Calculated properties

We ran harmonic transition-state theory on r2SCAN+rVV10//rev-vdW-DF2 on Rh(C2H4)2(acac)(ads) → Rh(C2H4)2(ads) + acac(ads) on Rh(211) (acac: acetylacetonate) (remark: the same calculation in rev-vdW-DF2 missed its lab check on barriers; a pose with a barely broken bond is lower; the slab's lower magnetic state isn't used) and found that its log10 of the reverse rate constant in s⁻¹ at 300 °C, per site at unit coverages is -5.0.
We ran HSE06 on interstitial C in zinc-blende SiGe (F-43m) (an ordered alloy, net spin 0 μB at charge 0 and 1 μB at charge -1) and found that its (0/1−) charge transition level above the VBM is 0.86 eV and its (0/1−) charge transition level below the CBM is 0.23 eV.
We ran HSE06 on C incorporated on the As sublattice in zinc-blende InAs and found that its closest carbon–indium distance, charge state -1 is 2.25 angstrom and its C displacement from the ideal lattice site, charge state -1 is 0.01 angstrom.
We ran CCSD(T)//PBE0-D3(BJ) on the gas-phase reaction SiH3(hmds) → SiH2 + SiMe3(NHSiMe3) (hmds: bis(trimethylsilyl)amido) (remark: not checked against measurements) and found that its ΔH_rxn at 298 K is 278.6 kJ/mol.
We ran transition-state theory on rev-vdW-DF2//r2SCAN+rVV10 (no better than guessing on published processes) on the initial uptake of bis(ethylcyclopentadienyl)ruthenium after the inhibitor 1,3-dimethylimidazol-2-ylidene (100 Pa; a layer with a one-molecule gap in each cell wherever it stays) on TiN(100) (bare) vs. a-Si3N4 (NH2: 4.3 nm⁻², NH: 4.3 nm⁻²) (precursor at 10 Pa) (remark: this method missed its lab check on sticking probabilities; first steps on ideal surfaces, not a film's selectivity; one patch of a glass that a learned potential made; the slab has a lower form; this approach missed its lab check on selectivity; uptake on Si3N4 is rough; uptake on TiN(100) is rough) and found that its decades of uptake selectivity, TiN(100) over Si3N4, at 250 °C is 6.1 and its decades of uptake selectivity, TiN(100) over Si3N4, at 350 °C is 5.2.
When a free-standing (11-20)-cut membrane of corundum-structured Al2O3 (R-3c) comprising 10 cationic layers (indexed on a 4.8 × 4.8 × 13.0 Å cell, bare) is calculated with r2SCAN+rVV10 (remark: not checked against measurements), the surface energy per unit area (mean of both faces) is 2.5 J/m2, the energy relative to the bulk α (corundum, R-3c) phase is 281.0 meV per cation and the absolute vacuum-level difference between the two surfaces is 0.00 eV.
When an O atom (neighbours Ga at 1.80 Å (which has 4 O), Zn at 1.94 Å (4 O), In at 2.12 Å (5 O); 2.45 Å from the defect) at interstitial H (charge -1; as H on metal; nearest metals Ga at 1.6 Å, Ga at 2.1 Å, Ga at 3.1 Å, In at 3.2 Å and In at 3.2 Å) in amorphous phase of In-Ga-Zn-O with 3:1:1 cation stoichiometry is calculated with r2SCAN (remark: not checked against measurements; a learned potential made the glass; usually not the lowest form at this charge; without the cell's charged background, about 0.2 eV higher per unit of positive charge; with the core hole its sign may differ), the initial-state contribution to the O 1s binding energy shift from the average over O atoms in the defect-free film is -0.52 eV and the ΔEB(O 1s, initial state) with respect to the same site in the defect-free cell is -0.96 eV.
When the conversion of adsorbed MoO(NH3)Cl4 to adsorbed MoO(HCl)(NH2)Cl3 on Mo/N-terminated β-Mo2N(001) is calculated with RPBE//rev-vdW-DF2, the forward activation barrier from the adsorbed reactant is 2.31 eV.